RPBE predicts that tellurium substituting for phosphorus (TeP) in antifluorite Ir2P (1 out of 8) has a density of states within about 0.4 eV of the Fermi energy of 0.303 states/eV per atom.
PBEsol gives Ti3Mo3C2N4 [P3m1, No. 156] a density of states within about 0.4 eV of the Fermi energy of 0.424 states/eV per atom.
PBEsol predicts that a neutral Cu interstitial in Ba2FeNbO6 [P4/mmm] (30-atom cell) (remark: not the ground state) has a density of states within about 0.4 eV of the Fermi energy of 0.242 states/eV per atom, a spin polarization near the Fermi level of -42.13 %, a net spin magnetisation per cell of 11.61 Bohr magnetons and a maximum site-projected spin moment of 3.143 Bohr magnetons.
LDA gives bismuth substituting for molybdenum (Bi_Mo) in MoVS2Se2 [P3m1, No. 156] (1 out of 4) a density of states within about 0.4 eV of the Fermi energy of 0.598 states/eV per atom, a spin polarization near the Fermi level of -7.86 %, a net spin magnetisation per cell of 1.594 Bohr magnetons and a maximum site-projected spin moment of 0.399 Bohr magnetons.
PBEsol gives HfVN2 [P3m1, No. 156] (with +2.4% equibiaxial strain applied parallel to (0001)) a density of states within about 0.4 eV of the Fermi energy of 0.561 states/eV per atom.
PBEsol predicts that Ag substituting for Ru in LaRu2P2 [I4/mmm] (25% Ag) has a density of states within about 0.4 eV of the Fermi energy of 0.679 states/eV per atom.
PBE+D3(BJ) predicts that indium substituting for molybdenum (InMo) (site 1 of 3) in NbMo3S8 [Pmm2, No. 25] (1 out of 6) (remark: doubtful) has a density of states within about 0.4 eV of the Fermi energy of 0.492 states/eV per atom.
WC gives SrCaCu3O5 [Imm2, No. 44] (remark: doubtful) a density of states within about 0.4 eV of the Fermi energy of 0.412 states/eV per atom.
AM05 predicts that VNbO4 [I-4m2, No. 119] has a density of states within about 0.4 eV of the Fermi energy of 0.539 states/eV per atom, a spin polarization near the Fermi level of 86.12 % and a maximum site-projected spin moment of 1.616 Bohr magnetons.
PBEsol gives iron substituting for rhodium (FeRh) (4-fold site) in MgRh6As4 [P-6m2, No. 187] (1 out of 18) a density of states within about 0.4 eV of the Fermi energy of 0.491 states/eV per atom.
r2SCAN+rVV10 gives FeNbS4 [P-6m2, No. 187] a density of states within about 0.4 eV of the Fermi energy of 0.443 states/eV per atom, a spin polarization near the Fermi level of -17.05 % and a maximum site-projected spin moment of 2.255 Bohr magnetons.
PBE gives TiMoW2Fe8 [P3m1] a density of states within about 0.4 eV of the Fermi energy of 1.372 states/eV per atom.
r2SCAN+SOC predicts that Pb substituting for Ti (next to 2 C and 4 N) in Ti2CN [Pmmn] (6.25% Pb) has a density of states within about 0.4 eV of the Fermi energy of 0.302 states/eV per atom.
r²SCAN predicts that Ta substituting for W in tetragonal WSi2 [I4/mmm] (under -3.6% of biaxial strain in the (001) plane, 1 in 9) has a density of states within about 0.4 eV of the Fermi energy of 0.157 states/eV per atom.
PBEsol gives phosphorus substituting for carbon (PC) in TiMo3C2N2 [P-3m1, No. 164] (P doping level: 25%) a density of states within about 0.4 eV of the Fermi energy of 0.371 states/eV per atom.
r²SCAN predicts that gallium substituting for silicon (GaSi) in MoNiSi [F-43m, No. 216] (Ga doping level: 25%) has a density of states within about 0.4 eV of the Fermi energy of 0.641 states/eV per atom, a spin polarization near the Fermi level of 55.81 %, a net spin magnetisation per cell of 6.793 Bohr magnetons and a maximum site-projected spin moment of 1.377 Bohr magnetons.
PBEsol predicts that indium substituting for titanium (InTi) (site 2 of 2) in HfWTi2O8 [Cmm2, No. 35] (1 out of 4) (remark: doubtful) has a density of states within about 0.4 eV of the Fermi energy of 0.367 states/eV per atom, a spin polarization near the Fermi level of 12.06 % and a maximum site-projected spin moment of 0.128 Bohr magnetons.
PBE predicts that scandium substituting for zirconium (ScZr) (site 2 of 2) in ordered Zr1.5Ti0.5N [Amm2, No. 38] (1 out of 12) has a density of states within about 0.4 eV of the Fermi energy of 0.557 states/eV per atom.
PBE gives Nb5CN4 [I4/m, No. 87] a density of states within about 0.4 eV of the Fermi energy of 0.399 states/eV per atom.
GFN1-xTB (tight binding) gives SnSi4CGe4 [Cm, No. 8] a density of states within about 0.4 eV of the Fermi energy of 0.102 states/eV per atom.
optB86b-vdW gives pyrite-type PdSe2 a density of states within about 0.4 eV of the Fermi energy of 0.576 states/eV per atom.
PBE predicts that copper substituting for nickel (CuNi) in MnP-type NiSi (1 out of 16) has a density of states within about 0.4 eV of the Fermi energy of 0.300 states/eV per atom.
GFN1-xTB (tight binding) predicts that ordered Sn0.125Ge0.875 [R3m, No. 160] has a density of states within about 0.4 eV of the Fermi energy of 0.088 states/eV per atom.
PBEsol predicts that the neutral silver vacancy (VAg) in TiAgAl2 [P4/mmm, No. 123] (32 atoms per supercell) has a density of states within about 0.4 eV of the Fermi energy of 0.533 states/eV per atom.